r2SCAN+rVV10//rev-vdW-DF2 run on dissociation of adsorbed Ta(HI)(NH)I4 to adsorbed Ta(NH)I4 and HI on N-terminated ε-TaN(10-11) (remark: this method puts whole depositions too far uphill) finished: reaction energy (each species adsorbed separately) = -3.07 eV